LAK on r2SCAN geometries run on amorphous phase of InGaZnO4 (270 K/ps quench), O atom (bonded to 2 In, 1 Ga and 1 Zn; 3.45 Å from the defect) at an O vacancy (charge 0; the missing O was bonded to 2 In, 1 Ga and 1 Zn; nearest metals Ga at 1.6 Å, In at 1.9 Å, Zn at 2.0 Å, In at 2.3 Å and In at 3.6 Å) (remark: such values missed their lab check; a learned potential made the glass) finished: ¹⁷O QCC (C_Q) = -0.75 MHz